Computed values

Calculations on Zn3Al2Cr12Se24 (I-4m2) with r2SCAN yield a mean Bader effective charge Q_B of Zn of 0.84 e, a mean Bader effective charge Q_B of Al of 2.21 e, a mean Bader effective charge Q_B of Cr of 1.28 e and a mean Bader effective charge Q_B of Se of -0.93 e.
Calculations on Na₂CaMgBi₂ (Pmc2₁) with HSE06 yield a computed band gap of 0.57 eV.
With r²SCAN+U, we obtain for TlCa2PuCl8 (P2/m) a distance between the nearest calcium and chlorine atoms of 2.71 Å, a distance between the nearest plutonium and chlorine atoms of 2.71 Å and a distance between the nearest thallium and chlorine atoms of 3.06 Å.
With r2SCAN, we obtain for V5Al2 (C2/m) an intraband plasma frequency of 1.68 eV, a Fermi velocity v_F (rms) of 1.68 ×10⁵ m/s, a ρλ of 31.4 ×10⁻¹⁶ Ω m², a ħω_p,min of 1.21 eV, a maximum plasma energy ħω_p of 2.29 eV and a ρ_0λ along the best axis of 17.5 ×10⁻¹⁶ Ω m².
With r2SCAN, we obtain for Ti2NbIr5 (Pbam) a computed band gap of 0.00 eV.
Calculations on Ca₂Pt₂Zn (C2/c) with r2SCAN yield a maximum ρλ over the transport axes of 35.3 ×10⁻¹⁶ Ω m².
Calculations on Fr₂LiSbBr₆ (Fm3̄m) with r²SCAN+rVV10 yield a mean atoms-in-molecules (AIM) basin volume for Fr of 42.4 Å³, a mean atoms-in-molecules (AIM) basin volume for Li of 4.0 Å³, a mean atoms-in-molecules (AIM) basin volume for Sb of 19.7 Å³ and a mean atoms-in-molecules (AIM) basin volume for Br of 38.1 Å³.
With r2SCAN, we obtain for ordered Rb₀.₅Na₀.₅Hg₂ (P6/mmm) a real dielectric function ε_1(633 nm) of 1.1 and an optical dielectric constant (imaginary part, 633 nm) of 11.
Calculations on C₄H₅CoN₉ (P2₁/c) with r²SCAN+rVV10 yield a hole effective mass at 5° from the a axis of 25 m_e.
With r2SCAN, we obtain for Li₂BeH₄ (I4̄2m) an electric field gradient V_zz at Li of 0.082 ×10²¹ V/m², a lithium electric field gradient (EFG) asymmetry parameter of 0.00, an absolute value of the nuclear quadrupole coupling constant of lithium of 0.080 MHz, a max. NQR freq. (Li) of 0.040 MHz, an electric field gradient V_zz at Be of 0.06 ×10²¹ V/m² and a beryllium electric field gradient (EFG) asymmetry parameter of 0.00.
With r2SCAN, we obtain for CuAu₆Zn₈ (R3̄) a DOS at E_F with SOC of 0.31 per eV per atom.
With r2SCAN, we obtain for BaW₂P₂ (I4/mmm) a volume-normalized absorption cross section of a small nanosphere in water (400–700 nm) of 9.7 μm²/μm³ and a volume-normalized absorption cross section of a small nanosphere in water (700–1350 nm) of 4.3 μm²/μm³.
Calculations on AgInBi (Immm) with r²SCAN+rVV10 yield a volume-normalized absorption cross section of a small nanosphere in water (400–700 nm) of 11 μm²/μm³ and a volume-normalized absorption cross section of a small nanosphere in water (700–1350 nm) of 2.5 μm²/μm³.
With r²SCAN+rVV10, we obtain for Ag6Br5F (P3m1) a mean atoms-in-molecules (AIM) basin volume for Ag of 21.2 Å³, a mean atoms-in-molecules (AIM) basin volume for Br of 31.6 Å³ and a mean atoms-in-molecules (AIM) basin volume for F of 15.9 Å³.
With r²SCAN+rVV10, we obtain for AgPbAsTe₃ (P2₁/m) a 5p orbital population per Te atom (occupied states) of 4.3 and an occupied Te 5p band centre relative to the VBM of -2.40 eV.
With r²SCAN+rVV10, we obtain for Tl₂Tb₂HfS₆ (C2/m) an energy offset between the first and second valence bands of 0.66 eV.